Computed values

When β-cristobalite silica (space group I-42d, No. 122) is calculated with r2SCAN, the formation energy from the elements is -3.1 eV per atom. Experiment gives SiO2 (alpha, P3121) a formation enthalpy of -910.94 kJ/mol (298 K).
When a 2D form of TaSeTe (space group P3m1, No. 156) (1 ML) is calculated with HISS, the DOS near E_F (about ±0.2 eV) is 0.579 states/eV per atom.
We ran PET-OMat-S (machine-learned potential) on YbGd2In3 (space group P-3m1, No. 164) and found that its largest normal-mode wavenumber at the simulation cell's Brillouin-zone center is 134.3 1/cm.
We ran B1WC on Cd3Zn4O7 (space group Cm) and found that its calculated widest DOS gap near the Fermi level E_F is 1.345 eV and its calculated highest occupied to lowest unoccupied eigenvalue gap is 1.345 eV.
When As on the Co site in L12 VCo3 (on 1 of 24 sublattice sites) is calculated with HSE06, the energy of substitution is -1.0 eV.
When CoNiAs (space group P-62m, No. 189) is calculated with SG4, the DOS near E_F (about ±0.2 eV) is 0.772 states/eV per atom.
We ran HSE06 on the (100) surface of ZrPbO4 (space group I41md) (10.4 Å film) and found that its average nearest-neighbour interatomic distance is 2.044 Å, its film thickness (nucleus to nucleus) is 9.608 Å and its minimum distance between any two atoms is 1.944 Å.
When Fe2Te (space group P-3m1) is calculated with HSE12s, the net magnetic moment μ is 2.1 Bohr magnetons per atom.
When Zn2Sn2GeO8 (space group C2/m) is calculated with PBEsol, the isotropic shear modulus μ (Hill approximation) is 27.20 GPa, the VRH Young's modulus is 69.42 GPa, the ν_VRH is 0.276, the longitudinal sound velocity v_l (polycrystalline) is 3.975 km s⁻¹ and the speed of sound (shear waves, polycrystal) is 2.212 km s⁻¹.
We ran WC on a 2D form of PtNb2S6 and found that its DOS near E_F (about ±0.4 eV) is 0.172 states/eV per atom.
When TiNbAl (space group P63/mmc, No. 194) is calculated with WC, the calculated E_gap is 0.0 eV.
When the (311) surface of CaF2 (space group Fm-3m) (21.2 Å film) is calculated with r²SCAN+D4, the VBM depth below vacuum is 7.7 eV. In experiments on CaF2 (Fm-3m), the ionisation energy is 11.96 eV (printed as work function, counted from valence band top).
We ran r²SCAN+SOC on a neutral Ir antisite on the As site in SrIr6SiAs3 (space group P-6m2, No. 187) (33-atom host supercell, chemical potentials taken from the elemental phases) (remark: doubtful: it includes the strain energy of another functional's geometry) and found that its defect formation energy is 2.0 eV.
When the (100) surface of FrNa2AsS4 (space group I-42m) (3.6 Å film) is calculated with r2SCAN, the electron affinity is 3.0 eV.
We ran r2SCAN on KMg3ZnBi3 (space group R3m, No. 160) and found that its density is 5.356 g/cm³, its average nearest-neighbour interatomic distance is 2.920 Å, its a-axis length is 4.793 Å, its lattice constant c is 37.60 Å, its average nearest-neighbor distance around Mg (CN = 4) is 2.949 Å and its average nearest-neighbor distance around Zn (CN = 4) is 2.929 Å.
When Cs on the Ba site in BaPd5 (space group P6/mmm, No. 191) (on 1 of 6 sublattice sites) is calculated with r2SCAN, the DOS near E_F (about ±0.4 eV) is 0.871 states/eV per atom.